Simulation summary

* initially bare Ir(111), after adsorbing 23.6 O per nm², removal of one surface atom as IrO2(g), 0.76 nm² cell: RPBE//r²SCAN+rVV10 (remark: not checked against measurements; a rebuilt layer, which a real surface needn't reach; an upper bound; r2SCAN+rVV10's magnetism here may be an artefact) lowest-energy removal cost among the sites examined, any ligands taken off the surface 2.31 eV
* W substituted for Si at the (211) twin boundary of C11b-type MoSi2, one solute atom per 0.85 nm²: r²SCAN (remark: not checked against measurements) Rice-Wang change in work of separation per solute atom, solute at its most stable site on either fracture surface (negative if embrittling) 0.49 eV, ΔW_sep (solute at its lowest-energy fracture-surface site) 0.09 J/m², surface segregation energy from a substitutional site in bulk MoSi2, solute at its most stable site on either fracture surface (negative if bound) -2.43 eV